When WO2 (tungsten dioxide) (I41/amd) is calculated with DFT (r2SCAN), the calculated energy band gap is 0.00 eV.
We ran DFT (PBEsol) on GeSiO4 (C2221) (+1.5% biaxial strain parallel to (010)) and found that its calculated energy band gap is 4.34 eV.
We ran hybrid DFT (HSE06) on Al2W5Ti (P-4m2) and found that its calculated energy band gap is 0.00 eV.
When HfS2 (P-3m1) is measured, the band gap is 1.9 eV. When HfS2 (hafnium disulphide) (Pca21) is calculated with DD-RSH-CAM, the calculated energy band gap is 1.84 eV.